First-principles data

TASK predicts that V_O with added N near the a-SiO2/a-InGaZnO4 interface (2.2 Å into the amorphous InGaZnO4 from interface 2) (remark: one site in one model; the glass itself may hold the carrier; the passivant doesn't stay bonded at the defect; includes a wider rearrangement of the stack; an unsure charge correction; the same calculation in HSE06 missed its lab check) has a trap energy E_T − E_V for the +5/+4 transition, with respect to the a-InGaZnO4 valence band of 0.26 eV and a trap energy E_T − E_V for the +4/0 transition, with respect to the a-InGaZnO4 valence band of 0.92 eV. TASK gives V_O with added S near the a-Al2O3/a-InGaZnO4 interface (5.1 Å into the amorphous Al2O3 from interface 1) (remark: one site in one model; a metastable level in HSE06; the passivant doesn't stay bonded at the defect; the defect moves or rebonds away from this site; an unsure charge correction; the same calculation in HSE06 missed its lab check) a trap energy E_T − E_V for the +6/+5 transition, with respect to the a-InGaZnO4 valence band of 1.36 eV.